Calculated properties

* HfO$_2$ with the monoclinic P21/c crystal structure, clamped to the polar phase's (101) plane at +1% biaxial strain, in its own lowest orientation: r²SCAN+rVV10 (remark: the monoclinic phase is strongly distorted) mean Born effective charge of Hf 5.31 e, mean Born effective charge of O -2.66 e
* Hf$_{0.5}$Zr$_{0.5}$O$_2$ with the tetragonal P42/nmc structure, clamped to the polar phase's (011) plane at -1% biaxial strain, in its own lowest orientation, one quasi-random Hf16Zr16O64 cell: r²SCAN+rVV10 mean Born effective charge of Hf 5.32 e, mean Born effective charge of Zr 5.40 e, mean Born effective charge of O -2.68 e
* wurtzite Al$_{0.75}$Sc$_{0.25}$N co-doped with Ca (2.08% of cation sites) and Hf (2.08% of cation sites), stress-free, one quasi-random Al34Sc12HfCaN48 cell: r²SCAN+rVV10 mean Born effective charge of Hf (perpendicular to c) 3.68 e, mean Born effective charge of Hf (along c) 4.25 e, mean Born effective charge of N (perpendicular to c) -2.72 e, mean Born effective charge of N (along c) -2.88 e
* polar orthorhombic (Pca21) HfO2 with N on 3.12% of the anion sites and F on 3.12% of the anion sites, stress-free, Hf32O60N2F2 cell: r²SCAN+rVV10 mean Born effective charge of Hf 5.17 e, mean Born effective charge of N -3.14 e, mean Born effective charge of O -2.60 e, mean Born effective charge of F -1.60 e
* monoclinic (P21/c) Hf0.5Zr0.5O2 with uncompensated vacancies on 1.56% of the O sites, clamped to the polar phase's (001) plane at +2% biaxial strain, in its own lowest orientation, one quasi-random Hf16Zr16O63 cell: r²SCAN+rVV10 mean Born effective charge of Hf 5.22 e, mean Born effective charge of Zr 5.13 e, mean Born effective charge of O -2.63 e
* O-deficient orthorhombic Pca2_1 HfO$_2$ with uncompensated vacancies on 1.56% of the O sites, (111) film at -2% biaxial strain, Hf32O63 cell: r²SCAN+rVV10 mean Born effective charge of Hf 5.17 e, mean Born effective charge of O -2.63 e
* Hf$_{0.5}$Zr$_{0.5}$O$_2$ in the monoclinic P21/c structure with 3.12% O-site vacancies, uncompensated, clamped to the polar phase's (001) plane at +2% biaxial strain, in its own lowest orientation, one quasi-random Hf16Zr16O62 cell: r²SCAN+rVV10 mean Born effective charge of Hf 5.27 e, mean Born effective charge of Zr 5.00 e, mean Born effective charge of O -2.65 e
* O-deficient orthorhombic Pca2_1 Hf$_{0.5}$Zr$_{0.5}$O$_2$ with uncompensated vacancies on 4.69% of the O sites, stress-free, one quasi-random Hf16Zr16O61 cell: r²SCAN+rVV10 mean Born effective charge of Hf 5.30 e, mean Born effective charge of Zr 5.02 e, mean Born effective charge of O -2.71 e